## the reaction Co(EtCp)2* → Co(EtCp)* + (EtCp)* on Si-terminated CoSi2(111) precovered with 6.1 Co per nm², 1.49 nm² cell
RPBE//rev-vdW-DF2 results
remark: the path may rise further; only an estimate, as no saddle converged
activation barrier relative to the adsorbed reactant: 1.52 eV
saddle-point energy with respect to the gaseous reactant: 1.37 eV